Calculated properties

Within r2SCAN meta-GGA, the (011) HfZrO surface (space group P21/c) (remark: on (011), with the saddle 2.98 eV below the gas) is found to have a N2 dissociation barrier starting from the gas-phase molecule at the r2SCAN level of 0.00 eV. The (201) surface of La4GeTe3 (space group Cmmm) was studied in r2SCAN meta-GGA (remark: on (201), next to Ge and La), where its N2 dissociation barrier starting from the gas-phase molecule at the r2SCAN level equals 0.69 eV and its r2SCAN dissociative adsorption energy of N2 (adjacent fragments) equals -1.50 eV. Within r2SCAN meta-GGA, the (100) surface of Hf2Zr2O (space group P4/mmm) (remark: on the HfZr side of (100), with the saddle 3.29 eV below the gas) is found to have a N2 dissociation barrier starting from the gas-phase molecule at the r2SCAN level of 0.00 eV. the (110) Nb4CoSi surface (space group P4/mcc) was studied in r2SCAN meta-GGA (remark: on the second side of (110)), where its N2 dissociation barrier starting from the gas-phase molecule at the r2SCAN level equals 0.00 eV. Within r2SCAN meta-GGA, the (001) Ti5Mn4Ag surface (space group P4/mmm) (remark: on the Ti side of (001), with the saddle 2.63 eV below the gas) is found to have a N2 dissociation barrier starting from the gas-phase molecule at the r2SCAN level of 0.00 eV. Within r2SCAN meta-GGA, the (132) surface of Fe6GaAl5 (space group Cmmm) (remark: on (132), next to Al and Fe) is found to have a N2 dissociation barrier starting from the gas-phase molecule at the r2SCAN level of 1.49 eV, a r2SCAN N2* dissociation barrier of 1.77 eV, a r²SCAN transition state energy for dissociative chemisorption of N2 of 1.491 eV and a r2SCAN dissociative adsorption energy of N2 (adjacent fragments) of -0.01 eV. The (0001) surface of Ti4VGe3 (space group P-31m) was studied in r2SCAN meta-GGA (remark: on (0001), with the saddle 0.99 eV below the gas), where its N2 dissociation barrier starting from the gas-phase molecule at the r2SCAN level equals 0.00 eV. A (111)-oriented surface of dihafnium nitride (Hf2N) (space group P42/mnm) was studied in r2SCAN meta-GGA (remark: on the Hf3N side of (111), with the saddle 3.12 eV below the gas), where its N2 dissociation barrier starting from the gas-phase molecule at the r2SCAN level equals 0.00 eV. Within r2SCAN meta-GGA, the (10-10) U2PtAl3 surface (space group P63/mmc) (remark: on (10−10), with the saddle 1.39 eV below the gas) is found to have a N2 dissociation barrier starting from the gas-phase molecule at the r2SCAN level of 0.00 eV.